Within DFT-LDA, a neutral H interstitial in CuHfTiSb3 (Pmm2) (24-atom cell) is found to have an electronic density of states near the Fermi level (within about 0.4 eV) of 0.554 states/eV per atom.

A neutral Mo-on-W antisite in WMoO6 (P4mm) (32-atom cell) was studied in DFT-LDA, where its calculated HOMO-LUMO gap equals 0.050 eV.

Within SevenNet-0+D3(BJ) (machine-learned potential), a (11-20) slab of ordered Mg0.5Zn0.5O (P3m1) (t_film = 6.5 Å) is found to have an E_surf of 1.45 J/m².

Within DFT (PBE), Ca2Pb3Sb3 (P-4m2) is found to have a calculated energy gap of 0.00 eV.

A palladium atom occupying a copper lattice site (Pd_Cu) (site 1 of 2) in permingeatite (Cu3SbSe4) (substituted fraction x = 1/12) was studied in DFT (PBEsol), where its electronic density of states near the Fermi level (within about 0.4 eV) equals 0.429 states/eV per atom.

A (100) slab of Ga2S2Se (Imm2) (t_film = 7.5 Å) was studied in HSE06@PBE, where its electron affinity χ equals 3.64 eV.

Within DFT (PBE), a (11-20) slab of GeSi3C3Sn (P3m1) (t_film = 5.1 Å) is found to have an electronic density of states near the Fermi level (within about 0.2 eV) of 0.248 states/eV per atom.

Within DFT (PBE), a boron atom occupying a silicon lattice site (B_Si) (site 3 of 5) in ordered Si2.5Ge0.5C2 (Cm) (substituted fraction x = 1/15) is found to have an electronic density of states near the Fermi level (within about 0.4 eV) of 0.065 states/eV per atom.

Within PBE+D3(BJ), ordered AlAs0.75P0.25 (P-43m) is found to have a formation energy of -0.47 eV per atom.

Mg4ZrGeO8 (I-4) was studied in DFT (PBEsol) (remark: doubtful), where its hole eff. mass (directional harmonic avg.) equals 2.972 m_0.

A nickel atom occupying a platinum lattice site (Ni_Pt) in RhPt (R-3m) (Ni doping level: 25%) was studied in DFT (PBE) (remark: doubtful), where its total magnetic moment per cell equals 2.007 Bohr magnetons.

Within HSE06@PBE, a nanosheet of SnPtS2Se2 (C2/m) (2-layer stack) is found to have an ionization energy of 5.83 eV.

Within DFT (PBE), a (0001) slab of beta-germanium nitride (t_film = 4.6 Å) is found to have an ionization energy of 6.07 eV.

Experimentally, the (110) surface of InSb (F-43m) has an electron affinity of 4.59 eV (single crystal, (110) face, photoelectric threshold minus gap). The (110) surface of zinc-blende InSb (F-43m) (13.7 Å film) was studied in r2SCAN meta-GGA, where its electron affinity χ equals 3.94 eV.

Within PBE+D3(BJ), a vanadium atom occupying a tin lattice site in HfSnS4 (P-3m1) (substituted fraction x = 1/4) is found to have a lattice parameter a of 3.608 Å, a c of 11.43 Å, an average distance from the dopant site to its 6 nearest neighbors of 2.411 Å and a change in cell volume per atom of -2.995 %.

Within DFT (PBEsol), Li2CdZnF6 (R3) is found to have a lattice parameter a of 5.228 Å and a c of 14.08 Å.